free-standing (101) slab of polar orthorhombic (Pca21) HfO2 with 8 cation layers, polar axis c, with 1 × (3 O replaced by 2 N) on each face per 36 Å² cell, faces named by its polarization as cut by LDA on r²SCAN+rVV10 geometries (remark: not checked against measurements; the film left that phase as it relaxed, and what it became depends on the search) -> surface excess energy per unit area, averaged over the top and bottom surfaces and referenced to the crystal and free NH3 and H2O at 0 K 3.980 J/m², E_rel w.r.t. bulk monoclinic P21/c, NH3(g) and H2O(g) at 0 K 1178.7 meV per cation, reaction energy per 3 O replaced by 2 N in the bare film, consuming NH3 and releasing H2O (negative if favorable) 4.029 eV, E_vac(P+ face) − E_vac(P− face) 0.01 eV
reduced-density amorphous InGaZnO4 (ρ = 5.53 g cm⁻³), In atom (with a share of the trapped electrons; neighbours O at 2.04, 2.10, 2.29 and 2.37 Å; nearest metal Ga at 2.59 Å; 1.54 Å from the defect) at an O vacancy (charge 0; the missing O was bonded to 3 In and 1 Ga; nearest metals In at 1.5 Å, Ga at 1.8 Å, In at 2.6 Å, In at 2.7 Å and Ga at 3.2 Å) by HSE06 ΔSCF on r²SCAN geometries (remark: not checked against measurements; a learned potential made the glass; includes a lasting rearrangement of the glass) -> In 3d core-level binding energy shift relative to the In average in the defect-free film 0.01 eV
amorphous In-Ga oxide (In:Ga = 1:1), O atom (bonded to 3 In and 1 Ga; 3.41 Å from the defect) at an O vacancy (charge 0; the missing O was bonded to 3 In and 1 Ga; nearest metals Ga at 1.7 Å, In at 2.0 Å, In at 2.5 Å, In at 2.7 Å and In at 3.2 Å) by r²SCAN (remark: such values missed their lab check; a learned potential made the glass; it may ionize in a larger cell) -> NQCC C_Q for ¹⁷O 2.04 MHz, EFG asymmetry parameter η 0.89
the reaction cyclo[CCHCH2CHCHCHCH2CH]* + O* → cyclo[CCCH2CHCHCHCH2CH]* + OH* on Rh(111) by optB88-vdW//rev-vdW-DF2 (remark: the same calculation in rev-vdW-DF2 missed its lab check) -> energy barrier measured from the isolated adsorbed reactants 1.35 eV